{"compound": "amorphous InGaZnO4 with 6.9 OH groups/nm²", "system": "surface Ga atom (bonded to 4 O; 4.7 Å below the adsorbate-free surface's top heavy atom) beside the adsorbed product of the step O-Mg(C5H5)* + H2O → O-Mg(OH)* + CpH (earlier: MgCp2 binds at O-H and loses Cp as CpH), coverage 0.86 per nm²", "method": "r2SCAN+rVV10", "remark": "one small patch, and a learned potential made the glass; the surface is metastable, as it has a lower form; the product may have lower forms", "shortest Ga-O bond distance [angstrom]": 1.87, "Ga-O bond length (max) [angstrom]": 1.89}